Calculated properties

Ru$_2$CoTi$_3$Si$_3$ in Amm2
functional: SevenNet-0 (machine-learned potential)
remark: doubtful: the cell and its end members may not have kept one structure
energy relative to the composition-weighted average of TiCoSi and TiRuSi in their P$\bar{6}$2m forms: 3.224 meV per atom